Simulation summary

Compound; System; Theory; Remark; q_O (IAO, ground state) [e]
model 2 of an amorphous SiO2 film on amorphous InGaZnO4; "O atom (bonded to 2 Si at 1.61 to 1.65 Å with an angle of 142°; 2.7 Å from the defect's centre; 1.0 Å into the amorphous SiO2 from the interface) at an O vacancy with added N (charge 0; spin moment 1 μB; 1.8 Å into the amorphous SiO2 from the interface) in a stack"; HSE06; one small model of the interface; -0.91